First-principles data

With GGA-PBEsol, we obtain for GaIn6Sr2 (P-3m1, no. 164) an E_f of -0.34 eV per atom.

Calculations on Gd2InZn2 (P4/mbm, no. 127) with MACE-MPA-0 (machine-learned potential) yield an incompressibility of 58 GPa.